Calculated properties

When gaseous GeMe2(tBu)⁻ (singlet, anion of: (tert-butyl)dimethylgermanium) is calculated with ωB97X-D3(BJ), the shortest Ge-C distance (center to ligand) is 2.042 Å, the longest Ge-C distance (center to ligand) is 2.076 Å, the smallest C-Ge-C angle is 96 degrees and the largest C-Ge-C angle is 99 degrees. We ran ωB97X-D3(BJ) on gaseous GeMe2(CF3)⁺ (singlet, cation of: dimethyl(trifluoromethyl)germanium) and found that its shortest Ge-C distance (center to ligand) is 1.898 Å, its longest Ge-C distance (center to ligand) is 2.009 Å, its smallest C-Ge-C angle is 116 degrees and its largest C-Ge-C angle is 129 degrees. We ran ωB97X-D3(BJ) on gaseous GeMe3(NEtMe) (name: (ethylmethylamino)trimethylgermane) and found that its shortest Ge-C distance (center to ligand) is 1.948 Å, its longest Ge-C distance (center to ligand) is 1.958 Å, its Ge-N distance is 1.850 Å, its smallest C-Ge-C angle is 109 degrees, its largest C-Ge-C angle is 111 degrees and its smallest C-Ge-N angle is 107 degrees. When gaseous GeMe2(vinyl)⁺ (singlet, cation of: dimethyl(vinyl)germanium) is calculated with ωB97X-D3(BJ), the shortest Ge-C distance (center to ligand) is 1.879 Å, the longest Ge-C distance (center to ligand) is 1.907 Å, the smallest C-Ge-C angle is 119 degrees and the largest C-Ge-C angle is 121 degrees. We ran ωB97X-D3(BJ) on gaseous GeMe3(OH)⁺ (doublet, cation of: hydroxytrimethylgermane) and found that its shortest Ge-C distance (center to ligand) is 1.913 Å, its longest Ge-C distance (center to ligand) is 2.297 Å, its Ge-O distance is 1.738 Å, its smallest C-Ge-C angle is 99 degrees, its largest C-Ge-C angle is 127 degrees and its smallest C-Ge-O angle is 96 degrees. When gaseous GeMe(vinyl) (name: methyl(vinyl)germanium) is calculated with ωB97X-D3(BJ), the shortest Ge-C distance (center to ligand) is 1.966 Å, the longest Ge-C distance (center to ligand) is 1.988 Å and the C-Ge-C angle is 97 degrees.